Computed values

Formula	Space group	Method	Volume [Å³/atom]
SrCaZnS3	Cmcm	DFT-PBEsol	22.4